Calculated properties

## NbHf₂CN₂ in P3̄m1, #164
SevenNet-0 (machine-learned potential) results
average volume per atom: 11.8 Å3/atom

## hafnium zirconium titanium oxide (Hf₂ZrTiO₈) in R3m, #160
PET-OMAD-S (machine-learned potential) results
average volume per atom: 10.3 Å3/atom